[r2SCAN meta-GGA] InGaZnO4 with an amorphous structure, In atom (bonded to 5 O and 1 H; to 6 O without the defect; 2.09 Å from the defect) at an O vacancy holding one H (charge +1; as H on metal; the missing O was bonded to 3 In and 1 Zn; nearest metals Zn at 1.8 Å, In at 2.2 Å, In at 2.3 Å, In at 2.5 Å and Zn at 3.0 Å) (remark: not checked against measurements; a learned potential made the glass; without the cell's charged background, about 0.2 eV higher per unit of positive charge; with the core hole its sign may differ): initial-state contribution to the In 1s binding energy shift from the average over In atoms in the defect-free film = 0.12 eV, initial-state ΔBE(In 1s) vs. the same atom without the defect = 0.41 eV